DFT results

At the DFT-r2SCAN level, Ag segregated at the Σ7 (21-30)[0001] symmetric tilt grain boundary in hcp Ru (substituting for Ru 0.8 Å from the boundary plane, one solute atom per 0.61 nm²) (remark: this method missed its lab check) shows a segregation energy from a substitutional site in bulk Ru (negative if bound) of -0.51 eV.